Simulation summary

Task: estimate the optB88-vdW//r2SCAN+rVV10 result for the reaction HfCp(NMe2)3 → Hf(C5H5)(NMe2)2* + NMe2* (HfCp(NMe2)3 = (cyclopentadienyl)tris(dimethylamido)hafnium) at a full inhibitor layer of octylphosphonic acid (bound by OctPO3H2 → PC8H18O3* + ½ H2; 5.4 per nm²), less one molecule per cell, on clean W(110) (1.48 nm² supercell) (remark: not checked against measurements; a surface atom is drawn up, over an unknown barrier; from a constrained structure, not a true saddle; the inhibitors move aside, over an unknown barrier; the reference layer relaxed to a lower form).
Answer: apparent activation energy relative to the separated reactants 8.31 eV, surface reaction barrier starting from the adsorbed state 9.22 eV and TS energy on the inhibited surface relative to that on the uninhibited surface, each at its best site 10.55 eV

Task: estimate the optB88-vdW//r2SCAN+rVV10 result for the reaction [C6H6N]* + Ru(tmm)(CO)3 → [C6H6N]Ru(tmm)(CO)2* + CO (Ru(tmm)(CO)3 = tricarbonyl(trimethylenemethane)ruthenium) at a full inhibitor layer of aniline (bound by aniline → C6H6N* + ½ H2; 4.5 per nm²) on bare TiN(100) (1.78 nm² cell) (remark: not checked against measurements; from a constrained structure, not a true saddle).
Answer: apparent activation energy relative to the separated reactants 5.27 eV

Task: estimate the r2SCAN+rVV10 result for the reaction O-[C5H13O2Si]* + MoOCl4 → O-MoCl4(O[C5H13O2Si])* at a full inhibitor layer of trimethoxy(propyl)silane (bound by Si(nPr)(OMe)3 + H* → SiC5H13O2* + CH4O; 2.8 per nm²), less one molecule per cell, on amorphous SiO₂ with 4.1×10¹⁴ OH/cm² (1.45 nm² supercell) (remark: not checked against measurements; an unconfirmed saddle; one patch of a glass that a learned potential made; the slab has a lower form).
Answer: apparent activation energy relative to the separated reactants 1.51 eV and surface reaction barrier starting from the adsorbed state 2.56 eV

Task: estimate the ωB97M-V//r2SCAN+rVV10 result for the reaction O-H* + Hf(NMe2)4 → O-Hf(NMe2)3* + HNMe2 (Hf(NMe2)4 = tetrakis(dimethylamido)hafnium) at a full inhibitor layer of iodoethane (bound by EtI → C2H5* + I*; 1.7 per nm²) on amorphous HfO₂ with 6.7×10¹⁴ OH/cm² (1.19 nm² supercell) (remark: not checked against measurements; one patch of a glass that a learned potential made; other bonds change too).
Answer: apparent activation energy relative to the separated reactants -1.83 eV, TS energy on the inhibited surface relative to that on the uninhibited surface, each at its best site 0.30 eV, reaction energy from the separated reactants to the adsorbed products -2.63 eV and net reaction energy with reactants and products at infinite separation -1.41 eV

Q: What does rev-vdW-DF2//r2SCAN+rVV10 give for the reaction [C11H19O2]* + Ru(EtCp)2 → EtCp* + [C11H19O2]Ru(EtCp)* (Ru(EtCp)2 = bis(ethylcyclopentadienyl)ruthenium) at a full inhibitor layer of 2,2,6,6-tetramethyl-3,5-heptanedione (enol) (bound by Hthd → C11H19O2* + ½ H2; 1.9 per nm²) on clean Ru(0001) (1.57 nm² supercell) (remark: not checked against measurements; from a constrained structure, not a true saddle)?
A: The apparent activation energy relative to the separated reactants is 6.13 eV and the surface reaction barrier starting from the adsorbed state is 6.68 eV.

Q: What does rev-vdW-DF2//r2SCAN+rVV10 give for the reaction BuPO3H2 → O2P(OH)Bu* + H* (by O-H scission, on the surface's metal atoms; BuPO3H2 = butylphosphonic acid) on bare cubic TaN(100), distorted (1.54 nm² supercell) (remark: r2SCAN+rVV10 missed its lab check on barriers; a structure isn't fully relaxed; its electronic state is in doubt; the ideal slab's distortion is peculiar to this cell)?
A: The apparent activation energy relative to the separated reactants is -1.65 eV.

Q: What does r2SCAN+rVV10 give for the reaction Ru(tmm)(CO)3 → Ru(tmm)(CO)2* + CO* (Ru(tmm)(CO)3 = tricarbonyl(trimethylenemethane)ruthenium) at a full inhibitor layer of acetylacetone (enol) (bound by Hacac → C5H7O2* + ½ H2; 3.3 per nm²), less one molecule per cell, on clean Mo(110) (1.54 nm² supercell) (remark: not checked against measurements; the top may be a constrained point on the way into the layer)?
A: The apparent activation energy relative to the separated reactants is 0.00 eV and the TS energy on the inhibited surface relative to that on the uninhibited surface, each at its best site is 5.35 eV.

Task: estimate the r2SCAN+rVV10 result for the reaction MoO2Br2 → MoOBr2* + O* on bare C54-TiSi2(001) (1.57 nm² cell) (remark: this method missed its lab check on barriers; a higher saddle may lie on the way; other bonds change too; the slab has a lower form).
Answer: apparent activation energy relative to the separated reactants -5.56 eV

Q: What does r2SCAN+rVV10 give for the reaction P-O + H2 → P-H + H-O of one molecule with one P-O bond in P2O5-SiO2 glass with an atomic ratio Si:P of 8:1 (model composition Si₃₂P₄O₇₄) (one site chosen for a low-lying TS, bond length 1.58 Å, attacked P neighbors: 4 O, leaving O neighbors: 1 P + 1 Si, P–O–Si angle: 143°) (remark: barely checked against measurements; the glass is a bond-switching model; probably about 0.2 eV too low, to judge by coupled cluster on molecules; the highest of 2 saddles; the H passes by way of another atom; a higher saddle may lie on the way)?
A: The transition state energy ETS (referenced to the free gas and pristine glass) is 2.05 eV and the ΔE‡ relative to the molecule's lowest minimum beside the bond is 2.07 eV.

Task: estimate the ωB97M-V//r2SCAN+rVV10 result for the reaction [C2H3O2]* + MoO2Cl2 → Cl* + [C2H3O2]MoO2Cl at a full inhibitor layer of acetic acid (bound by AcOH + NH2* → C2H3O2* + NH3; 4.3 per nm²), less one molecule per cell, on amorphous Si₃N₄ with surface densities of 4.3 NH₂ and 4.3 NH per nm² (1.16 nm² supercell) (remark: not checked against measurements; from a constrained structure, not a true saddle; its edge-sharing tetrahedra may be unusually reactive; one patch of a glass that a learned potential made; the slab has a lower form).
Answer: apparent activation energy relative to the separated reactants 0.52 eV and surface reaction barrier starting from the adsorbed state 1.90 eV

Task: estimate the optB88-vdW//r2SCAN+rVV10 result for the reaction HfCp(NMe2)3 → Hf(C5H5)(NMe2)2* + NMe2* (HfCp(NMe2)3 = (cyclopentadienyl)tris(dimethylamido)hafnium) at a full inhibitor layer of butyl(dimethylamino)dimethylsilane (bound by SiMe2(nBu)(NMe2) → SiC8H20N* + ½ H2; 1.3 per nm²) on clean Cu(111) (1.48 nm² supercell) (remark: not checked against measurements; the inhibitors move aside, over an unknown barrier).
Answer: apparent activation energy relative to the separated reactants 0.65 eV, surface reaction barrier starting from the adsorbed state 1.80 eV, TS energy on the inhibited surface relative to that on the uninhibited surface, each at its best site 1.05 eV and reaction energy from the separated reactants to the adsorbed products 0.53 eV

Q: What does rev-vdW-DF2 on r2SCAN+rVV10 geometries give for the reaction Si-O + HCl → Si-Cl + H-O of one molecule with one Si-O bond in amorphous SiO₂ containing one OH for every six silicon atoms (simulated as Si₃₆O₇₅H₆) (3-bond average, typical sites) (remark: barely checked against measurements; the glass is a bond-switching model; probably about 0.2 eV too low, to judge by coupled cluster on molecules; at some sites the attacked bond doesn't fully break; at some sites it includes a lasting rearrangement of the glass)?
A: The transition state energy ETS (referenced to the free gas and pristine glass) is 1.65 eV.

Q: What does r2SCAN+rVV10 give for the reaction [C2H3O2]* + Mo(MeCp)(CO)2(NO) → [C2H3O2]Mo(MeCp)(CO)(NO)* + CO (Mo(MeCp)(CO)2(NO) = dicarbonyl(methylcyclopentadienyl)(nitrosyl)molybdenum) at a full inhibitor layer of acetic acid (bound by AcOH + OH* → C2H3O2* + H2O; 5.4 per nm²), less one molecule per cell, on amorphous Al₂O₃ with 7.2×10¹⁴ OH/cm² (1.11 nm² supercell) (remark: not checked against measurements; an unconfirmed saddle; one patch of a glass that a learned potential made; the reference layer relaxed to a lower form; the slab has a lower form)?
A: The apparent activation energy relative to the separated reactants is 0.98 eV and the surface reaction barrier starting from the adsorbed state is 1.88 eV.

Task: estimate the r2SCAN+rVV10 result for the reaction Si-C + HF → Si-F + H-C of one molecule with one Si-C bond in CH₂-bridged OSG (SiCOH) with CH₂ at 25% of the bridging sites (modeled as Si₃₂C₁₆O₄₈H₃₂) (at a typical Si–C linkage of 1.86 Å, target Si bonded to 2 O and 2 C, leaving C to 2 H and 2 Si, with Si–C–X angles of 108°, 110° and 118°) (remark: barely checked against measurements; the glass is a bond-switching model; probably about 0.2 eV too low, to judge by coupled cluster on molecules).
Answer: transition state energy ETS (referenced to the free gas and pristine glass) 1.49 eV and ΔE‡ relative to the molecule's lowest minimum beside the bond 2.04 eV

Q: What does PBE0-D3(BJ) on r2SCAN+rVV10 geometries give for the reaction Si-H + HBr → Si-Br + H2 of one molecule with one Si-H bond in amorphous SiCN:H dielectric whose H atomic fraction is 39% (represented by Si₃₆N₂₂C₂₈H₅₄) (one typical 1.47 Å Si–H bond, bonded neighbours: 1 H and 3 N for the target Si, 1 Si for the outgoing H) (remark: barely checked against measurements; the glass is a bond-switching model; probably about 0.2 eV too low, to judge by coupled cluster on molecules)?
A: The transition state energy ETS (referenced to the free gas and pristine glass) is 0.91 eV and the ΔE‡ relative to the molecule's lowest minimum beside the bond is 1.46 eV.